DFT results

rev-vdW-DF2 predicts that the Ni(C$_2$H$_5$)Cl + H → NiCl + C$_2$H$_6$ reaction with all species adsorbed on Ni(111) (remark: this method missed its lab check; the saddle is only one stage's, and another may be higher; DFT didn't follow the whole path) has an activation energy E$_a$ (reference: reactants adsorbed separately) of 0.50 eV.
r²SCAN+rVV10//rev-vdW-DF2 predicts that the reaction CH2CO* + O* → CHCO* + OH* on Ru(10-15) (remark: the same calculation in rev-vdW-DF2 missed its lab check; a lower path, on which other bonds change too, may exist) has an activation energy E$_a$ (reference: reactants adsorbed separately) of 1.83 eV.
RPBE//rev-vdW-DF2 gives the reaction MoCp2* + O* → Mo(cyclo[CCHCHCHCH])(Cp)* + OH* on Mo(321) (remark: the barrier may be far too high, as the path may not begin at the reactant's lowest pose) an activation energy E$_a$ (reference: reactants adsorbed separately) of 1.81 eV.
rev-vdW-DF2 gives the Langmuir–Hinshelwood step RhCl(CO)$_2$* + BH$_2$* → Rh(CO)$_2$* + BH$_2$Cl* on Rh(111) (remark: this method missed its lab check) an activation energy E$_a$ (reference: reactants adsorbed separately) of 0.63 eV.
rev-vdW-DF2 gives cyclo[C(CH)CHCHCHCH](ads) + O(ads) → cyclo[C(C)CHCHCHCH](ads) + OH(ads) on Ir(211) (remark: this method missed its lab check) an activation energy E$_a$ (reference: reactants adsorbed separately) of 1.39 eV.
r²SCAN+rVV10//rev-vdW-DF2 predicts that the reaction H2* + Br* → HBr* + H* on Al-terminated γ-TiAl(110) (remark: the same calculation in rev-vdW-DF2 missed its lab check; only an estimate, as no saddle converged; the slab's lower magnetic state isn't used) has an activation energy E$_a$ (reference: reactants adsorbed separately) of 1.56 eV.
rev-vdW-DF2 predicts that the reaction TaF5* + AlI2* → TaF4* + AlFI2* on Al-terminated Al3Ta(110) (remark: this method missed its lab check) has an activation energy E$_a$ (reference: reactants adsorbed separately) of 0.12 eV.